DFT results

Task: estimate the r2SCAN+rVV10 on r2SCAN geometries result for ruthenium interstitial in amorphous TiSi₂O₆ (charge +1, Fermi level at mid-gap, mean over cells' lowest sites) (remark: not checked against measurements; a learned potential made the glass; charge or spin leaves the guest in some cells).
Answer: E_sol (ref. bulk Ru) 2.50 eV and E_sol vs. isolated Ru atom -4.17 eV

Q: What does PBE0-D3(BJ)//ωB97X-D3(BJ) give for the gas-phase ion-pair formation e⁻ + NbCl5(py) → NbCl5⁻ + pyridine⁺ + e⁻ (py: pyridine) (remark: not checked against measurements)?
A: The 0 K thermochemical threshold energy is 6.90 eV.